Computed values

Task: estimate the r²SCAN result for CoFe5Si2 (P-4m2).
Answer: net spin moment 1.53 μ_B/atom

Q: What does r²SCAN+U give for TiCr2O5 (C2/c)?
A: The Vzz(Cr) is 1.23 ×10²¹ V/m², the chromium electric field gradient (EFG) asymmetry parameter is 0.87, the modulus of the chromium nuclear quadrupole coupling e²Qq/h is 4.45 MHz, the highest NQR transition frequency for Cr is 2.49 MHz, the Vzz(Ti) is -6.44 ×10²¹ V/m² and the titanium electric field gradient (EFG) asymmetry parameter is 0.42.